DFT results

## α-RuP4(1 1 1) (space group P21/c), terminated by P over 2 P, P and 2 Ru
r²SCAN results
surface formation energy: 1.19 J/m2